Computed values

[hybrid DFT (HSE06)] PtBi2Se (R-3m), (11-20) surface, 5.9 Å film (remark: doubtful: it includes the strain energy of another functional's geometry): surface formation energy = 0.54 J/m2
[hybrid DFT (HSE06)] hexagonal ordered Ba0.5Ca0.5S (P6_3/mmc, hexagonal), (11-20) surface plane, film thickness 10.4 Å: calculated electronic band gap = 2.93 eV